Simulation summary

At the r²SCAN+rVV10 with HSE06 band edges level, a Ta (110) contact on CdGeAs<sub>2</sub> (110) (remark: this method failed a lab check: a barrier's change between two metals on one substrate) shows a φ<sub>Bn</sub> of -0.217 eV and a φ<sub>Bp</sub> of 0.671 eV.